First-principles data

Within r²SCAN+U, Cs2FeO3 (C2/c) is found to have a volume of 19.4 Å³ per atom.
Within r2SCAN, MgZrF6 (Cmcm) is found to have a volume of 17.3 Å³ per atom.
AlOBr (Pca21) was studied in rev-vdW-DF2, where its volume equals 20.3 Å³ per atom.
Within PBE force theorem, MnF3 (manganese fluoride) (R-3) (transition: Curie) is found to have a Curie-Weiss temperature by the force theorem of 289 K, a magnon bandwidth by the force theorem of 102 meV and a spin-wave stiffness by the force theorem of 46 meV Å². Experiment gives MnF3 (C2/c) a Curie-Weiss temperature of 8 K.
Within r2SCAN, Li9Mn4Ge3O16 (R3) is found to have a largest atomic moment of 3.77 μB, a magnetisation of 0.71 T, a size of the spin polarisation at Fermi level of 100 % and a lead of parallel spins over the best other order of 54 meV per magnetic atom.
Within r2SCAN, RbNa2ScF6 (P21) is found to have a formation energy of -3.52 eV per atom.
Within r2SCAN, Ti2V4H13 (titanium vanadium hydride) (Amm2) (species: H2, start: crystal) is found to have a mass that the first step gives off as H2 of 0.32 %.
ZrCl (zirconium chloride) (P-3m1) was studied in r²SCAN+rVV10 (remark: the magnetic order is undecided), where its net magnetic moment equals 0.07 μB per atom.
Within r2SCAN, BaFe2O4 (barium iron oxide) (Fmmm) is found to have a density of 4.53 g/cm³ and a cohesive energy of 5.28 eV/atom. Experiment gives BaFe2O4 (hexagonal, P63/mmc) a density of 4.78 g/cm³ (298 K, X-ray).
Within PBE, full-Heusler LiPd2Ge is found to have a volume of 14.1 Å³ per atom.
Within Slack's formula on r²SCAN+rVV10's elastic constants, TlAlSi2S6 (I4/mcm) is found to have a lattice thermal conductivity at 300 K by Slack's formula of 0.8 W/(m K).
SrCaAs (strontium calcium arsenide) (I4/mmm) was studied in r²SCAN+rVV10, where its density equals 3.79 g/cm³, its energy above competing phases equals 5 meV/atom and its cohesive energy equals 3.57 eV/atom.
CrTiF5 (chromium titanium fluoride) (C2/c) was studied in r²SCAN+rVV10, where its net magnetic moment equals 0.00 μB per atom. Experimentally, it has a saturation moment per atom of 0.254 μB.
Lu2CdTe4 (lutetium cadmium telluride) (Fd-3m) was studied in HSE06, where its calculated band gap equals 0.68 eV.
Within HSE06, AgAlSe2 (P3m1) is found to have a formation energy of -0.68 eV per atom.
Within r²SCAN+U+rVV10, Ac2NiO4 (actinium nickel oxide) (I4/mmm) is found to have a net magnetic moment of 0.00 μB per atom.
Within r²SCAN+U+rVV10, NbV2Cl7 (C2/m) is found to have a largest atomic moment of 2.45 μB, a magnetisation of 0.00 T and a lead of parallel spins over the best other order of -50.1 meV per magnetic atom.
AlBO3 (R-3) was studied in HSE06, where its calculated band gap equals 7.22 eV.
Within r²SCAN+U, Li3MnFe2F12 (lithium manganese iron fluoride) (I41md) is found to have a net magnetic moment of 0.00 μB per atom.
Within r²SCAN+rVV10, Rb3K11Br14 (Imm2) is found to have a formation energy of -1.93 eV per atom.
KNi4Te2Se2 (I4/mmm) was studied in r2SCAN, where its volume equals 20.7 Å³ per atom.
Within HSE06, AgIF6 (Fm-3m) is found to have a formation energy of -1.41 eV per atom.
Within HSEsol, K3Zr2Cl9 (potassium zirconium chloride) (P63/m) is found to have a volume of 28.6 Å³ per atom.
Within r2SCAN, CdCoO3 (cadmium cobalt oxide) (Pnma) (remark: the magnetic order is undecided) is found to have a largest atomic moment of 0.87 μB, a magnetisation of 0.00 T and a lead of parallel spins over the best other order of -2 meV per magnetic atom.